Calculated properties

| compound | space group | case | theory | result |
|---|---|---|---|---|
| NbSi7C8 | P3m1 | Ga substituting for Si (site 6 of 7), 14.3% Ga | SCAN | D(E) averaged from about 0.4 eV below to about 0.4 eV above EF 0.145 states/eV per atom |
| B1 indium mononitride | - | (001) surface plane, 7.0 Å film | PBEsol | mean nearest-neighbour (NN) spacing 2.307 Å; vertical distance between the film's topmost and bottommost nuclei 4.620 Å; shortest interatomic distance 2.303 Å |
| BaHfO₂ | R3m, no. 160 | (11-20) surface plane, 7.3 Å film | PBEsol | electron affinity χ 2.28 eV |
| ZrTi₂N₃ | Immm, no. 71 | (001) surface plane, 9.3 Å film | PBE | specific surface energy 2.67 J/m² |